DFT results

Calculations on the (111) facet of strontiofluorite (strontium difluoride) (10.0 Å thick film) with PBEsol+D3(BJ) yield an ionization potential (IP) of 7.4 eV. Experiment gives SrF2 (Fm-3m) an ionisation energy of 10.96 eV (printed as work function, Fermi energy plus half the gap).